DFT results

GaN (gallium nitride), Ca-Sc pair (Ca(Ga)–Sc(Ga)), charge 0, spin 1/2, about C1 symmetry, nucleus: Ca with 4 N at 2.19 to 2.25 Å, part of the defect, 2.25 Å from the atom with the most spin / HSE06 hybrid DFT (remark: the isotropic part lacks core polarization) / isotropic hyperfine coupling constant a_iso of ⁴³Ca: -13.5 MHz / anisotropic ⁴³Ca hyperfine constant b (A∥ = a + 2b): -7.17 MHz
monoclinic gallium oxide, Ca-F pair (Ca(Ga)–F(O)), charge +1, spin 1/2, on the O site with 3 Ga at a mean 1.91 Å and the Ga site with 6 O at a mean 2.00 Å, about C1 symmetry, nucleus: Ca with 5 O at 2.13 to 2.31 Å and 1 F at 2.24 Å, part of the defect, 2.31 Å from the atom with the most spin / r²SCAN on HSE06 geometries (remark: the isotropic part lacks core polarization) / isotropic hyperfine coupling constant a_iso of ⁴³Ca: 2.75 MHz / anisotropic ⁴³Ca hyperfine constant b (A∥ = a + 2b): -0.36 MHz